Simulation summary

## TaKO₃ (space group C2/c)
r²SCAN results
lattice constant a: 11.49 Å
lattice constant b: 10.66 Å
unit cell dimension c: 5.247 Å

## ZnMgSi₂Sb₂As₂ (space group C2)
DFT-LDA results
reciprocal of the direction-averaged inverse hole effective mass: 0.145 m_0
energy relative to the composition-weighted average of MgSiSbAs and ZnSiSbAs in their I212121 forms: 9.875 meV per atom

## Cu2HgSiS2Te2 (space group C2)
M05 results
computed largest Eg near the Fermi energy: 2.009 eV
computed energy gap between occupied and unoccupied states: 2.009 eV

## ScV4Al8 (space group I4/mmm), Si substituting for Al (10-fold site), 1 in 16
r2SCAN+SOC results
energy of substitution: -0.4 eV

## Al₂Cu₂Se₃Te (space group C2), Br substituting for Se (Br_{Se}) (site 2 of 2), 1/12 substitution
PET-OMat-S (machine-learned potential) results
energy of substitution: 1.0 eV

## Y2Pt3ZnGa4 (space group C222), Ni substituting for Pt (4-fold site), 1 in 9
MS-PBEl results
electronic density of states near the Fermi level (within about 0.4 eV): 0.480 states/eV per atom

## La2CoAl8 (space group P4/mmm), neutral Al vacancy (site 3 of 3), 33-atom cell
r²SCAN results
electronic density of states near the Fermi level (within about 0.4 eV): 0.386 states/eV per atom

## AgMgP (space group F4̄3m), neutral antisite P on the Mg sublattice (P_{Mg}), 24-atom supercell
GGA-PBEsol results
remark: doubtful
net spin magnetisation per cell: 0.407 μB
maximum local spin moment: 0.073 μB